Computed values

Formula; Case; Functional; Remark; Result
baddeleyite-type HfO2; migration of the magnesium interstitial, path: the lowest for long-range travel within one plane, charge +2; HSE06 hybrid DFT; "a rival form or path lies close; not checked against measurements"; "migration volume (positive if pressure raises the barrier) 11.7 Å³; slope of the migration barrier with tensile biaxial strain in the (001) plane -119 meV/%; slope of the migration barrier with tensile strain under uniaxial stress along [100] -62 meV/%"
4H-SiC; migration of the zinc interstitial, path: the lowest for long-range travel within one plane, charge 0; HSE06 hybrid DFT; "a rival form or path lies close; not checked against measurements"; "migration volume (positive if pressure raises the barrier) -0.6 Å³; slope of the migration barrier with tensile biaxial strain in the (001) plane 73 meV/%; slope of the migration barrier with tensile strain under uniaxial stress along [100] (minimum over orientations) 17 meV/%; slope of the migration barrier with tensile strain under uniaxial stress along [100] (maximum over orientations) 53 meV/%"
Si-I; diffusion of silicon-site germanium via silicon vacancies, path: the lowest for long-range travel, charge 0; r2SCAN meta-GGA; "a rival form or path lies close; this method missed its lab check"; "migration volume (positive if pressure raises the barrier) -5.0 Å³; slope of the migration barrier with tensile biaxial strain in the (001) plane 38 meV/%; slope of the migration barrier with tensile strain under uniaxial stress along [110] (minimum over orientations) -45 meV/%; slope of the migration barrier with tensile strain under uniaxial stress along [110] (maximum over orientations) 81 meV/%"
Ge-I; migration of the beryllium interstitial, path: the lowest for long-range travel, charge +2; r2SCAN meta-GGA; this method missed its lab check; "migration volume (positive if pressure raises the barrier) -3.0 Å³; slope of the migration barrier with tensile biaxial strain in the (001) plane 17 meV/%; slope of the migration barrier with tensile strain under uniaxial stress along [110] 8 meV/%"
baddeleyite (ZrO2); diffusion of zirconium-site tin via zirconium vacancies, path: the lowest for long-range travel along one line, charge -4; DFT (PBEsol); "a rival form or path lies close; not checked against measurements"; "migration volume (positive if pressure raises the barrier) -4.7 Å³; slope of the migration barrier with tensile biaxial strain in the (001) plane -9 meV/%; slope of the migration barrier with tensile strain under uniaxial stress along [100] 38 meV/%"